Formula	Space group	System	Theory	Remark	Result
Ca2Cu4Si3P	P4mm	-	HSE12s	-	D(E) averaged from about 0.4 eV below to about 0.4 eV above EF 0.202 states/eV per atom
In2BiSbO4	P2/m	-	SCAN	doubtful	D(E) averaged from about 0.4 eV below to about 0.4 eV above EF 0.166 states/eV per atom
Li₆S₂Se(101) slab	I4/mmm	15.8 Å thick layer	PBEsol	-	surface energy 0.49 J/m^2
AlGa₂Pt₄Y	R-3m	silicon-for-aluminum substitution, substitution level 1/4	rMS-RPBEl	doubtful: it includes the strain energy of another functional's geometry	substitutional energy 0.79 eV
BaZnAl3	I4mm	neutral Al vacancy (4-fold site), 45-atom cell	r²SCAN	-	D(E) averaged from about 0.4 eV below to about 0.4 eV above EF 0.332 states/eV per atom
Ga₅InAs₃Sb₃	Pmm2	neutral vacancy on the gallium sublattice (site 3 of 5), 24-atom host supercell, chemical potentials taken from the elemental phases	PET-OMAD-S (machine-learned potential)	-	ΔEf 1.71 eV
Ag₃Co₅	P1	magnesium-for-silver substitution (next to 6 Ag and 6 Co), substitution level 1/12	r²SCAN	doubtful: it includes the strain energy of another functional's geometry	substitutional energy -1.04 eV
Sn₃Zr₂S₅Se₅	P3m1	bromine-for-selenium substitution (site 5 of 5), substitution level 1/15	HSE06+D3(BJ)	doubtful: the moment doesn't fit the electron count, so bands are partly filled on this k-mesh	calculated largest energy gap near the Fermi level 1.023 eV; calculated energy gap between occupied and unoccupied states 0.000 eV; net spin magnetisation per cell 0.500 Bohr magnetons; maximum local spin moment 0.101 Bohr magnetons